Simulation summary

formula	space group	system	method	remark	result	measured
RuPt2Ni3Si3	Amm2, #38	-	RPBE	-	DOS near E_F (about ±0.2 eV) 0.459 states/eV per atom	-
Hf2Zr2TiN5	Immm, #71	-1% (010) biaxial strain	r2SCAN	-	DOS near E_F (about ±0.2 eV) 0.320 states/eV per atom; strain-induced change in total energy 4.706 meV per atom; ⟨σ_∥⟩ (tension positive) -6.610 GPa	-
ZrVCN	P4/mmm, #123	at the lattice parameters of ZrNbCN	PBEsol	-	DOS near E_F (about ±0.2 eV) 0.612 states/eV per atom; average band velocity magnitude at E_F 3.947 10⁵ m/s; spin polarisation of the electronic states near the Fermi level 20.65 %; shear modulus (VRH average) 144.1 GPa; VRH Young's modulus 342.2 GPa; elastic modulus C11 404.4 GPa	-
YPtIn	P-62m, #189	-	LDA	-	DOS near E_F (about ±0.2 eV) 0.658 states/eV per atom	-
Ti2CoAl3	P4mm, #99	at 7.5 GPa	PBE	-	DOS near E_F (about ±0.2 eV) 0.733 states/eV per atom	-
L12 Ni3Ge	-	at 4 GPa	PBE	doubtful	DOS near E_F (about ±0.2 eV) 0.471 states/eV per atom	-
AuCd	Pm-3m, #221	at the lattice parameters of AuZn	PBE	-	DOS near E_F (about ±0.2 eV) 0.222 states/eV per atom; average band velocity magnitude at E_F 15.64 10⁵ m/s; elastic modulus C11 245.0 GPa; elastic modulus C12 245.7 GPa; elastic modulus C44 106.0 GPa	unstrained AuCd (bcc, Pm-3m): C11 = 90.3 GPa (single crystal, ordered), C12 = 82.9 GPa (single crystal, ordered); unstrained AuCd (bcc, ordered, Pm-3m): C44 = 43.9 GPa (single crystal)
AuCuSn2	Pnnm	-1% uniaxial strain along [010]	RPBE	-	DOS near E_F (about ±0.2 eV) 0.314 states/eV per atom	-
SbVSe4	P-6m2	+1% biaxial strain in the (0001) plane	PBE+D3(BJ)	-	DOS near E_F (about ±0.2 eV) 0.449 states/eV per atom; spin polarisation of the electronic states near the Fermi level -17.70 %; largest atomic spin magnetic moment 0.985 μB; strain-induced change in total energy 1.817 meV per atom; ⟨σ_∥⟩ (tension positive) 1.135 GPa	-
FeCoNi	P3m1	+1.2% shear strain between [0001] and [1-100]	r2SCAN	-	DOS near E_F (about ±0.2 eV) 0.942 states/eV per atom; average band velocity magnitude at E_F 3.107 10⁵ m/s; spin polarisation of the electronic states near the Fermi level -71.32 %; largest atomic spin magnetic moment 2.890 μB	-
Co2AsI	-	two-dimensional (2D) nanosheet	PBEsol	doubtful	DOS near E_F (about ±0.2 eV) 0.941 states/eV per atom	-
VCr3Si4	R3	+1.6% biaxial strain in the (0001) plane	PBEsol	-	DOS near E_F (about ±0.2 eV) 0.929 states/eV per atom; strain-induced change in total energy 7.624 meV per atom; ⟨σ_∥⟩ (tension positive) 6.070 GPa	-
TaMo3N4	R-3m	at 3 GPa	r2SCAN	-	DOS near E_F (about ±0.2 eV) 0.612 states/eV per atom	-
CoCuAl2	P4/mmm, #123	at 2.5 GPa	SCAN	-	DOS near E_F (about ±0.2 eV) 0.275 states/eV per atom; average band velocity magnitude at E_F 7.480 10⁵ m/s; spin polarisation of the electronic states near the Fermi level 4.97 %; largest atomic spin magnetic moment 0.707 μB	-
SnGe7Si2	R3m, #160	+2% (0001) biaxial strain	PBE	doubtful	DOS near E_F (about ±0.2 eV) 0.040 states/eV per atom	-
CrZn3As2Cl2	Cmm2, #35	-	r2SCAN+rVV10	-	DOS near E_F (about ±0.2 eV) 0.228 states/eV per atom; spin polarisation of the electronic states near the Fermi level 96.55 %; largest atomic spin magnetic moment 3.459 μB	-